Computed values

DFT (PBE) predicts that ZnSnO3 [R32] has a lattice parameter a of 5.342 Å and a cell parameter along the c axis of 14.41 Å. DFT (PBE) gives A15 V3Ga [Pm-3n] a lattice parameter a of 4.798 Å, a ρ of 6.691 g/cc, a mean NN distance of 2.470 Å and a mean V–neighbor distance (14 nearest neighbors) of 2.788 Å. In experiments on it, a = 4.816 Å (A15) and the density is 6.6 g/cm³ (A15 (Cr3Si type)).